Computed values

With r2SCAN meta-GGA, we obtain for Be2CaP2 (P-3m1) a rise of pressure for each kelvin at fixed volume and 300 K by r2SCAN of 2.60 MPa/K.
With r2SCAN meta-GGA, we obtain for LiMg2In2 (Cmcm) (no spin) a formation energy of -0.21 eV per atom.